Compound  Symmetry  Theory  Largest atomic spin magnetic moment [Bohr magnetons]
Ru3NiGe6  P-4c2  GGA-PBE  0.000
CuCrO3  Cc  r²SCAN  2.810